| formula | system | theory | remark | result |
|---|---|---|---|---|
| antipolar orthorhombic Pbca ZrO2 with a silicon cation fraction of 6.25% | +1% biaxial strain relative to the polar phase's (111) plane, lowest-energy orientation for this phase, one Zr30Si2O64 SQS cell | r2SCAN+rVV10 | - | average Bader charge of Si 3.27 e; average Bader charge of Zr 2.69 e; average Bader charge of O -1.36 e |
| tetragonal polymorph of HfO2 (P42/nmc) with silicon replacing 3.12% of the host cations | cell and ions relaxed to zero stress, single Hf31SiO64 SQS cell | r2SCAN+rVV10 | - | average Bader charge of Si 3.30 e; average Bader charge of Hf 2.74 e; average Bader charge of O -1.38 e |
| tetragonal (P42/nmc) HfO2 with Si on 6.25% of the cation sites, with the dopants filling adjacent cation planes in turn, normal to the polar phase's c axis | stress-free, Hf30Si2O64 cell | r2SCAN+rVV10 | the tetragonal cell is distorted, and is tetragonal only on average | average Bader charge of Si 3.31 e; average Bader charge of Hf 2.74 e; average Bader charge of O -1.39 e |
| polar orthorhombic (Pca21) HfO2 with Si on 3.12% of the cation sites and Ti on 3.12% of the cation sites | stress-free, one quasi-random Hf30SiTiO64 cell | r2SCAN+rVV10 | - | average Bader charge of Si 3.29 e; average Bader charge of Hf 2.73 e; average Bader charge of Ti 2.36 e; average Bader charge of O -1.37 e |